Simulation summary

HSE06 hybrid DFT predicts that Zn2Ag2LaMg (P-3m1) has a volume of 21.4 Å³/atom.
DFT (PBEsol) predicts that CuV2S4 (Imm2) (under 20 GPa) has a volume of 13.5 Å³/atom.
DFT (PBEsol) gives Zr2C (P-3m1) a volume of 16.9 Å³/atom.
DFT (PBEsol) predicts that SnIn4 (C2/m) has a volume of 25.7 Å³/atom.
HSE06 hybrid DFT predicts that Al2ZnCuLa (I-4m2) has a volume of 19.8 Å³/atom.
DFT-LDA gives SnAuCu (I4/mmm) a volume of 17.3 Å³/atom.
BEEF-vdW predicts that SnWS4 (P2/m) has a volume of 23.5 Å³/atom.
r2SCAN meta-GGA predicts that Pt2FeHf (P4/mmm) has a volume of 15.4 Å³/atom.
DFT (PBEsol) predicts that ordered Sn0.25Ge0.125Si0.625 (Cmm2) has a volume of 23.6 Å³/atom.
r2SCAN meta-GGA gives AlInMn (Pmmm) a volume of 19.6 Å³/atom.
DFT (PBEsol) gives chalcopyrite MgGeAs2 a volume of 24.6 Å³/atom.
optB88-vdW gives PbP (R3m) a volume of 30.4 Å³/atom.
PET-OMAD-S (machine-learned potential) predicts that MoTi4HfN6 (P4/mmm) has a volume of 9.8 Å³/atom.
r2SCAN0 gives BiCdMgLi2Sb (Pmm2) a volume of 25.1 Å³/atom.
PET-OMat-S (machine-learned potential) predicts that Ti3RhZn2 (P4mm) has a volume of 15.6 Å³/atom.
DFT (PBEsol) gives In4ZnCdO8 (R3m) (under biaxial strain of +1.6% in the (0001) plane) a volume of 13.4 Å³/atom.